Calculated properties

clean (0001) facet of Ru, reaction C8H17S* + H2 → OctSH + H* at a full inhibitor layer of 1-octanethiol (bound by OctSH → C8H17S* + ½ H2; 5.7 per nm²), surface cell area 1.57 nm², p = 10 Pa by transition-state theory on r2SCAN+rVV10 (remark: this method missed its lab check on layers' densities and losses) => Ea,des of the gaseous product at 250 °C (Arrhenius) 2.22 eV, lg(A/s⁻¹), desorption of the gaseous product, T = 250 °C 20.0, log10 of the desorption rate constant of the gaseous product in s⁻¹ at 250 °C -1.3
α-cristobalite SiO2(101) slab with 4.9 Si-H terminations per nm² of surface, reaction Si-H* + Ru(PhEt)(Et-chd) → Si-Ru(Et-chd)(PhEt·H)* (Ru(PhEt)(Et-chd) = (1-ethyl-1,4-cyclohexadiene)(ethylbenzene)ruthenium), cell footprint 1.63 nm² by ωB97M-V//r2SCAN+rVV10 (remark: not checked against measurements; the path runs on past a lower product) => reaction energy with the products still adsorbed and the surface annealed, referenced to the separated reactants 0.36 eV
hydroxylated monoclinic HfO2(-111), with 2.3 terminal OH and 2.3 bridging OH per nm², reaction [C6H6N]* + Ru(EtCp)2 → EtCp* + [C6H6N]Ru(EtCp) (Ru(EtCp)2 = bis(ethylcyclopentadienyl)ruthenium) at a full inhibitor layer of aniline (bound by aniline + OH* → C6H6N* + H2O; 4.6 per nm²), less one molecule per cell,, 1.31 nm² cell by rev-vdW-DF2//r2SCAN+rVV10 (remark: not checked against measurements; from a constrained structure, not a true saddle) => ΔETS (vs. separated reactants) 5.89 eV, activation barrier from the adsorbed state 6.60 eV
bare W(110), reaction [C4H9S]* + Mo(NtBu)2(NMe2)2 → NMe2* + [C4H9S]Mo(NtBu)2(NMe2) (Mo(NtBu)2(NMe2)2 = bis(tert-butylimido)bis(dimethylamido)molybdenum) at a full inhibitor layer of butanethiol (bound by BuSH → C4H9S* + ½ H2; 6.1 per nm²), less one molecule per cell,, 1.48 nm² cell, gas at 10 Pa by transition-state theory on rev-vdW-DF2//r2SCAN+rVV10 (remark: not checked against measurements; from a constrained structure, not a true saddle; the final products' energy is unknown; the reference layer relaxed to a lower form; with estimated vibrations) => log10 of the net rate per site in s⁻¹ at 150 °C, ignoring competing reactions -92.1, log10 of the net rate per site in s⁻¹ at 250 °C, ignoring competing reactions -75.7, log10 of the net rate per site in s⁻¹ at 350 °C, ignoring competing reactions -64.6
TiN(111) with NH adsorbed at full coverage in the would-be N positions of the next layer, reaction N-H* + MoOCl4 → N-MoOCl3* + HCl, cell footprint 0.93 nm² by r2SCAN+rVV10 (remark: this method missed its lab check on barriers; crowded by its periodic images; its electronic state is in doubt; the adsorbed molecule is an ion; the path was followed in a higher electronic state; the saddle may be that of another motion) => activation barrier from the adsorbed state 2.34 eV
clean (111) facet of Cu, tricarbonyl(trimethylenemethane)ruthenium adsorbed on a full inhibitor layer of (dimethylamino)dimethyl(octyl)silane (bound by SiMe2(nOct)(NMe2) → SiC12H28N* + ½ H2; 1.3 per nm²), less one molecule per cell,, cell footprint 1.48 nm² by transition-state theory on rev-vdW-DF2//r2SCAN+rVV10 (remark: not checked against measurements; with estimated vibrations) => activation energy for molecular desorption from the Arrhenius equation at 250 °C 0.63 eV, lg(k_des/s⁻¹), molecular desorption, T = 150 °C 10.5, lg(k_des/s⁻¹), molecular desorption, T = 250 °C 12.0, lg(k_des/s⁻¹), molecular desorption, T = 350 °C 12.9
bare Mo(110), MoF6 adsorbed on a full inhibitor layer of acetylacetone (enol) (bound by Hacac → C5H7O2* + ½ H2; 3.3 per nm²), 1.54 nm² cell by rev-vdW-DF2//r2SCAN+rVV10 (remark: not checked against measurements; the adsorbed precursor is ionized, so this holds only at about one per cell) => molecular adsorption energy (negative if bound) -1.38 eV